DFT (r2SCAN) gives rhombohedral Hf2Be17 (R-3m) an interband ε2 at 0.5 eV of 49, an interband ε2 at 0.75 eV of 35, an interband ε2 at 1 eV of 27, an interband ε2 at 1.25 eV of 25, an interband ε2 at 1.5 eV of 23 and an interband ε2 at 2 eV of 20.